First-principles data

KGdCuS3 (Cmcm) by r²SCAN => average volume per atom 24 A^3/atom
Zr3Pd4P4 (Immm) by r²SCAN => 4d-projected local density of states at the Fermi level per eV per zirconium atom 0.62, 4d-projected local density of states at the Fermi level per eV per palladium atom 0.14, 3p-projected local density of states at the Fermi level per eV per phosphorus atom 0.10
Tl2Cu2Zr3S8 (C2/m) by r²SCAN => formation energy from the elements -1.3 eV/atom
Mg2Ir2Zn3 (C2/m) by r²SCAN => 5d-projected electron count per Ir site in the occupied bands 8.7, occupied Ir 5d band center relative to the Fermi level -2.39 eV, 3d-projected electron count per Zn site in the occupied bands 10, occupied Zn 3d band center relative to the Fermi level -7.30 eV
SmPd2Ga2 (I4/mmm) by r²SCAN => 5d-projected electron count per Sm site in the occupied bands 2.0, occupied Sm 5d band center relative to the Fermi level -2.36 eV, 4d-projected electron count per Pd site in the occupied bands 9.2, occupied Pd 4d band center relative to the Fermi level -3.46 eV, 4s-projected electron count per Ga site in the occupied bands 1.1, occupied Ga 4s band center relative to the Fermi level -6.96 eV
SrAu6Al3 (P1) by r²SCAN => DOS(EF) 0.30 per eV per atom
K3InBr4 (I4/mmm) by r2SCAN+rVV10 => electron effective mass m* 0.48 mₑ
C3H4BN2Cl3 (P-1) by r2SCAN+rVV10 => 45 component of the elastic stiffness tensor in Voigt notation 1.1 GPa, 46 component of the elastic stiffness tensor in Voigt notation 1.5 GPa, 56 component of the elastic stiffness tensor in Voigt notation -0.2 GPa
Zr6ZnBi (Pm-3) by r²SCAN => magnetization M 0.1 μB/atom
Y2NiSn4 (Amm2) by r²SCAN => 4d-projected electron count per Y site in the occupied bands 2.2, occupied Y 4d band center relative to the Fermi level -2.27 eV, 3d-projected electron count per Ni site in the occupied bands 9.0, occupied Ni 3d band center relative to the Fermi level -2.16 eV, 5s-projected electron count per Sn site in the occupied bands 1.4, occupied Sn 5s band center relative to the Fermi level -7.67 eV
KInAl2Cl8 (R-3) by r2SCAN+rVV10 => calculated Eg (direct) 4.56 eV
Cs3Rb3ZnF8 (R-3m) by HSE => calculated band-gap energy 5.9 eV
MnFeAl (P4/nmm) by r²SCAN => 11 component of the elastic stiffness tensor in Voigt notation 158 GPa, 12 component of the elastic stiffness tensor in Voigt notation 95.3 GPa, 13 component of the elastic stiffness tensor in Voigt notation 92.0 GPa, 33 component of the elastic stiffness tensor in Voigt notation 114 GPa, 44 component of the elastic stiffness tensor in Voigt notation 102 GPa, 66 component of the elastic stiffness tensor in Voigt notation 96.9 GPa
MoNiP2 (Pnma) by r²SCAN => magnitude of CQ(Ni) 12.3 MHz, highest Ni NQR frequency 6.48 MHz
C14H12ClIN2O3 (P-1) by r2SCAN+rVV10 => average volume per atom 11 A^3/atom
LaNi2Si2 (P4/nmm) by r²SCAN => modulus of rigidity 63.3 GPa, Young's modulus 163 GPa, Poisson's ratio ν 0.29, mass density 6.45 g/cm^3, bulk modulus under hydrostatic loading 129 GPa, Ranganathan–Ostoja-Starzewski anisotropy index 0.79